Computed values

At the PBEsol level, RuPtNiAl3 (P4mm) shows a volume per atom of 13.1 Å³/atom.
According to MACE-MPA-0 (machine-learned potential), Sr₂PdCu (R3m) has a volume per atom of 32.9 Å³/atom.
According to r2SCAN, BaSr₂Cu₆Ga₃ (C2/m) has a mean separation ⟨d⟩ between barium and its 14 closest neighbors of 3.474 Å and a mean separation ⟨d⟩ between strontium and its 14 closest neighbors of 3.460 Å.
According to r2SCAN, SrSnSeO₆ (P312) (on the lattice of SrSnTeO6) has a lowest Γ-point phonon frequency excluding acoustic modes (imaginary reported as negative) of 111.2 cm^-1, an average high-frequency dielectric constant of 3.429, a static refractive index n(0) averaged over directions of 1.852 and a signed birefringence (n_ε − n_ω) of -0.223.
At the PBEsol level, lithium arsenate (I-42m) shows a single-crystal elastic constant C33 of 94.38 GPa, a single-crystal elastic constant C44 of 57.08 GPa, a polycrystalline Poisson's ratio ν (Hill average) of 0.270, a speed of sound (longitudinal, polycrystalline) of 6.109 km/s, a transverse wave speed c_T in a polycrystalline solid of 3.431 km/s and a Θ_D (elastic) of 520.3 K.
According to HSEsol, BaCa4Cd (P4/mmm) (+3% biaxial strain in the (001) plane, other dimensions held) has a lowest Γ-point phonon frequency excluding acoustic modes (imaginary reported as negative) of 38.92 cm^-1.
According to r2SCAN, Pb9Te2Se (C2/m) has an average first-shell bond length around the Pb site of 3.564 Å.
At the PBEsol level, ScNb₂Si₂ (P4/mbm) (remark: without LO-TO splitting) shows a maximum zone-center phonon frequency (no LO-TO splitting) of 458 cm^-1.
According to HSE06+BSE, SnPb2SiO8 (Immm) (on the lattice of SnGe2SiO8) has a refractive index n at 589 nm with electron-hole interaction of 2.023.
According to MACE-MPA-0 (machine-learned potential), Co2Si (Fm-3m) has a lowest Γ-point phonon frequency excluding acoustic modes (imaginary reported as negative) of 234.3 cm^-1.
At the HSE06 level, Lu₄N₂O₃ (C2/m) shows a calculated energy gap of 3.12 eV.
According to PBEsol, BaLa2InN (P4/mmm) (remark: without LO-TO splitting) has a maximum zone-center phonon frequency (no LO-TO splitting) of 260 cm^-1.